| Crystal | Symmetry | Case | Method | Remark | Result |
|---|---|---|---|---|---|
| BaAl2Te4 | #125 | (100) surface, 4.2 Å slab | GW (G0W0 from PBEsol) | - | theoretical band gap 4.2 eV |
| Ti5Nb3CN7 | #8 | substitutional W on the Ti site (site 3 of 4), 1 in every 10 substituted | HSE06 | - | density of states within about 0.4 eV of the Fermi level 0.281 states/eV per atom |
| VW2GeSi5 | #42 | (100) surface, 6.8 Å slab | HSE06 | - | net moment 0.2 μB per atom |
| InGa2N2As | Imm2 | neutral Ga vacancy (next to 4 N), 30-atom cell | r²SCAN | - | density of states within about 0.4 eV of the Fermi level 0.158 states/eV per atom |
| ordered In0.75Al0.25Sb | #5 | neutral Sb monovacancy (next to 1 Al and 3 In), relative to the pure elements, supercell of 48 atoms | PET-OMat-S (machine-learned potential) | - | defect formation energy 2.2 eV |
| Ti4Fe2As3 | #38 | - | PBEsol | - | volume 14 Å³ per atom |
| Pt5AlSn | #123 | neutral Al monovacancy, supercell of 28 atoms | r²SCAN | - | mean outward shift of the defect site's first shell of neighbours -0.103 Å; largest shift of a host atom 0.107 Å |
| VAgGa | #129 | substitutional Mo on the vanadium site, 1 in every 8 substituted | r²SCAN | - | density of states within about 0.4 eV of the Fermi level 0.454 states/eV per atom |
| ZnMn2SnO6 | #146 | - | r2SCAN+rVV10 | - | theoretical widest gap near the Fermi level 0.735 eV; theoretical gap between filled and empty levels 0.366 eV |
| Pb2CdSeTe2 | Imm2 | (010) surface, 6.2 Å film | HISS+SOC | doubtful: this k-mesh is coarse for a metal | electron affinity 3.8 eV |
| Ta2NbAsP2 | #38 | (010) surface, 14.9 Å slab | PBEsol | - | density of states within about 0.2 eV of the Fermi level 0.380 states/eV per atom |
| IrCoGe2 | #225 | (110) surface, 8.5 Å slab | PBEsol | - | surface energy 0.8 J/m² |
| AuIn | - | (001) film, about 13 Å thick | HSE06 | - | work function 4.4 eV |
| SrIrGe3 | I4mm | (100) surface, 11.1 Å film | SevenNet-0 (machine-learned potential) | - | surface energy 0.6 J/m² |
| D019 WCo3 | - | substitutional Ti on the W site, 1 in every 6 substituted | MS-PBEl | doubtful: it includes the strain energy of another functional's geometry | substitution energy -1.3 eV |
| Heusler MnCo2Si | - | substitutional As on the Si site, 1 in every 8 substituted | r2SCAN+rVV10 | - | substitution energy 1.1 eV |
| Ag3Zn2Al6 | #166 | substitutional Sn on the Zn site, 1 in every 8 substituted | optPBE-vdW | - | density of states within about 0.4 eV of the Fermi level 0.334 states/eV per atom |
| orthorhombic perovskite strontium zirconium oxide | #62 | substitutional In on the Sr site, 1 in every 8 substituted | PBEsol | - | net spin moment of the cell 1 μB; largest spin moment on one atom 0.215 μB |
| Zr2Ir3In2 | #166 | - | AM05 | - | density of states within about 0.4 eV of the Fermi level 0.351 states/eV per atom |
| MgCdSSe | #156 | (11-20) surface, 6.3 Å slab | r²SCAN | - | ionization potential 6.3 eV |
| Cu2GeTe3 (copper germanium telluride) | #43 | - | HSE03 | - | density of states within about 0.4 eV of the Fermi level 0.102 states/eV per atom |
| Cu4Zn3Al2 | #164 | (10-10) surface, 3.6 Å slab | HSE06 | - | work function 3.8 eV |
| ordered GaSe0.375S0.625 | #156 | neutral S antisite on the Se site (site 3 of 3), supercell of 48 atoms | HSE06+D3 | - | theoretical widest gap near the Fermi level 2.256 eV; theoretical gap between filled and empty levels 2.256 eV |
| Fe8Sn | I4/mmm | - | HISS | - | theoretical band gap 0.0 eV |